formula	system	theory	remark	result
fluorinated monoclinic HfO2(-111), with 18.3 F per nm², after adding 3.1 HF per nm²	one impact of a neutral 25 eV Ar atom, incident along the normal, on a line that passes 1.60 Å from F 2.5 Å below the top and 0.76 Å from F 3.6 Å below the top, slab at 0 K, depths below the host's highest atom, negative above it	r²SCAN molecular dynamics	the total energy wasn't well conserved; one trajectory, not a mean	change in potential energy ΔU at t = 364.4 fs 7.61 eV; change in potential energy ΔU at t = 404.9 fs 6.89 eV
amorphous SiO2 on monolayer MoS2	Si atom (bonded to 3 O at 1.59 to 1.60 Å and 1 S at 2.33 Å; 2.6 Å from the defect's centre; 1.4 Å into the amorphous SiO2 from the interface) at an O vacancy (charge +2; 1.8 Å into the amorphous SiO2 from the interface) in a stack	r²SCAN ΔSCF on HSE06+D3(BJ) geometries	atoms' shifts narrowly missed their lab check; one small model of the interface; includes a wider rearrangement of the stack; the frozen core made Si's shifts 12% too large in test molecules	Si 2p chemical shift from the average binding energy in the bulk-like region of the amorphous SiO2 in the absence of the defect 0.53 eV
the transition state of the gas-phase protolysis Pt(CH3)Cp(OH)2 + H2O → PtCp(OH)3 + CH4	singlet path	ωB97X-D3(BJ)	-	d(Pt–C) of the breaking bond 2.29 Å; breaking-bond Pt-C MBO 0.47; d(H–O) of the breaking bond 1.33 Å; breaking-bond H-O MBO 0.40; d(Pt–O) of the forming bond 2.10 Å; MBO of the forming Pt–O bond 0.56
Br-passivated 2×1 Si(100) surface with each dimer atom capped by a single Br	one impact of a neutral 25 eV Ar atom, incident along the normal, aimed at a point 0.1 Å from the middle of the widest gap between the top atoms, on a line that passes 1.90 Å from Si 1.2 Å below the top and 0.15 Å from Si 2.5 Å below the top, slab at 0 K	r²SCAN	not checked against measurements; the slab is thin for this impact; not converged with the k-mesh; one trajectory, not a mean	irreversible energy change: relaxed slab with the Ar and all ejecta at rest, over the untouched slab and the free projectile 11.31 eV
β-ZrF4(-111)	ligand transfer F* + GaCl3 → Cl* + GaFCl2, which hands Cl to a top Zr atom (originally bonded to 6 F), 1.80 nm² cell	transition-state theory on HSE06-D3(BJ)//r²SCAN+rVV10	r2SCAN+rVV10 missed its lab check on barriers; a higher saddle may lie on the way; a lower path may exist; the barrier may be largely the molecule's release from another site; the products lie above the transition state	log10 r (r in s⁻¹ per free site) from the gas phase at 1 Torr, 250 °C 3.0; log10 r (r in s⁻¹ per free site) from the gas phase at 1 Torr, 350 °C 2.5; common logarithm of the elementary-step rate constant in s⁻¹ at 150 °C, referenced to the adsorbed state 3.5; common logarithm of the elementary-step rate constant in s⁻¹ at 250 °C, referenced to the adsorbed state 5.2; common logarithm of the elementary-step rate constant in s⁻¹ at 350 °C, referenced to the adsorbed state 6.3
beta-gallium oxide	S_O-H_i pair, on the O site with 3 Ga neighbours at a mean 1.91 Å, net spin 0 μB at charge +3 and 1 μB at charge +2	HISS	a lower electronic state was found; one charge is never the lowest (negative U); the pair isn't bound at some charges; one vibration describes it poorly; from an extrapolated curve; such barriers missed their lab check, and real ones can be far lower	electron capture barrier Eb (classical, CCD, initial charge state q = +3) 0.00 eV; Marcus-theory energy barrier to electron capture, initial charge +3 0.01 eV
argutite (germanium dioxide)	Cd_Ge, charge -1, spin 1/2, about D2h symmetry, nucleus: Ge with 6 O at 1.83 to 1.93 Å, 2.92 Å from the atom with the most spin, mean of 2 alike	DD-PBE0 on HSE06 geometries	-	⁷³Ge quadrupolar coupling constant -29.2 MHz; net unpaired spin inside the atomic Voronoi polyhedron -0.003 electrons
AgScP2Se6 monolayer with the CuInP2S6 prototype structure	relaxed from a polar start, dipole pointing up	HSE06 on r²SCAN+rVV10 geometries	not checked against measurements; it has no polar well	calculated band gap 2.57 eV